An oxygen self-interstitial (O$_{i}$) in pyrochlore-type Sc$_2$Si$_2$O$_7$ was studied in r2SCAN with HSE06 band edges (remark: further charges may be stable), where its ZPL for capture of a valence-band hole (initial charge state -1) equals 3.00 eV and its relaxation energy E$_{rel}$ (hole capture, initial charge -1) equals 2.35 eV. The (01$\bar{1}$1) facet of Ba$_3$Sc$_2$WO$_9$ (barium scandium tungsten oxide) [P$\bar{3}$m1] (O-terminated, with Ba$_3$O beneath and, on the other side, Sc$_2$WO$_6$-terminated, with O beneath) was studied in r2SCAN meta-GGA, where its γ$_{avg}$ equals 1.16 J/m², its height of occupied surface states above the valence-band maximum (VBM) equals 0.60 eV, its energy separation of unfilled surface states below the conduction-band bottom equals 0.14 eV and its isotropic part of the mean tensile surface stress equals 1.6 N/m. Within r2SCAN with HSE06 band edges, an oxygen self-interstitial (O$_{i}$) in ordered Hf$_{0.875}$Zr$_{0.125}$O$_2$ [P$\bar{1}$] is found to have an unpaired electron number in the q = +2 state of 0.00, an unpaired electron number in the q = +1 state of 1, an unpaired electron number in the q = 0 state of 0.00 and an unpaired electron number in the q = -2 state of 0.00. Within HSE06 hybrid DFT, the (130) facet of SrSnSiO$_5$ [C2/c] (terminated by 2 O, with O beneath, from the bulk band edges) is found to have an EA of 2.8 eV. The (01$\bar{1}$2) facet of calcite-type GaBO$_3$ (terminated by half a plane of BO, with O beneath, from the bulk band edges) was studied in r2SCAN meta-GGA, where its valence band maximum below the vacuum level equals 9.0 eV. Within r2SCAN+rVV10 with HSE06 band edges, a nitrogen substitutional on selenium (N$_{Se}$) in 3R-WSe$_2$ (Wyckoff position 3a (0, 0, 0.25)) is found to have an unpaired electron number in the q = 0 state of 1 and an unpaired electron number in the q = -1 state of 0.00. An aluminum–phosphorus defect pair (Al$_{Si}$–P$_{Si}$) in HfSiO$_4$ [I4$_1$/amd] was studied in HSE06 hybrid DFT, where its transition level ε(+1/0) measured from the VBM equals 0.41 eV and its transition level ε(+1/0) measured down from the CBM equals 6.83 eV. Within HSE06 hybrid DFT, a sulfur–silicon defect pair (S$_{N}$–Si$_{Al}$) in AlN (aluminum nitride) (remark: shallow levels aren't counted) is found to have a highest thermodynamically stable charge state of 2 e and a most negative thermodynamically stable charge state of 0 e.